Computed values

orthorhombic Ti6Ge5(010)/orthorhombic Ca2Sn(001) | r²SCAN+rVV10 (remark: this method failed a lab check: work of separation) | work of separation per unit area: 1.65 J m⁻²
hexagonal BaAg5(0001)/cubic LaH2(111) | r²SCAN+rVV10 | work of separation per unit area: 1.39 J m⁻² | shortest interatomic distance across the interface: 2.05 angstrom | work function of BaAg5 minus that of LaH2: 1.49 eV
cubic YSb(100)/full-Heusler Co2FeAl(100) | r²SCAN+rVV10 | work of separation per unit area: 2.29 J m⁻² | shortest interatomic distance across the interface: 2.45 angstrom | work function of YSb minus that of Co2FeAl: -0.11 eV
cubic CdS(100)/defect chalcopyrite ZnAl2Te4(100) | r²SCAN+rVV10 | work of separation per unit area: 1.57 J m⁻² | shortest interatomic distance across the interface: 2.22 angstrom | interface dipole Δ: 0.60 eV
rhombohedral Bi4Te3(10-11)/zinc-blende BN(110) | r²SCAN+rVV10 | work of separation per unit area: 0.36 J m⁻² | shortest interatomic distance across the interface: 2.40 angstrom | interface dipole Δ: -0.48 eV
Al(111) on BaF2(111) (fluorite structure) | r²SCAN+rVV10 (remark: this method failed a lab check: a work of adhesion's change between two substrates) | interface separation energy: 0.47 J m⁻² | adhesion energy W_ad (capped at twice the metal's surface energy): 0.47 J m⁻² | wetting angle: 123 degrees
cubic Ag2O(100)/orthorhombic BaCl2(100) | r²SCAN+rVV10 | work of separation per unit area: 1.06 J m⁻² | shortest interatomic distance across the interface: 2.44 angstrom | interface dipole Δ: -0.89 eV
Ca(111) on Ga2O3(100) (β-gallia structure) | r²SCAN+rVV10 (remark: this method failed its lab check) | interface separation energy: 1.53 J m⁻² | adhesion energy W_ad (capped at twice the metal's surface energy): 1.12 J m⁻² | wetting angle: 0 degrees
Rh(001) on Na2O(111) (antifluorite structure) | r²SCAN+rVV10 (remark: this method failed a lab check: a work of adhesion's change between two substrates) | interface separation energy: 0.73 J m⁻² | adhesion energy W_ad (capped at twice the metal's surface energy): 0.73 J m⁻² | wetting angle: 140 degrees
cubic CdF2(110)/half-Heusler DyNiSb(110) | r²SCAN+rVV10 | work of separation per unit area: 2.04 J m⁻² | shortest interatomic distance across the interface: 2.13 angstrom | interface dipole Δ: -0.07 eV
hexagonal MoN(10-10)/CsCl-type TbMg(110) | r²SCAN+rVV10 | work of separation per unit area: 3.47 J m⁻² | shortest interatomic distance across the interface: 2.16 angstrom | work function of MoN minus that of TbMg: 1.15 eV
R-3c Zr3O(0001) on Fm-3m MgO(100) | r²SCAN+rVV10 (remark: this method failed a lab check: work of separation) | work of separation per unit area: 1.33 J m⁻²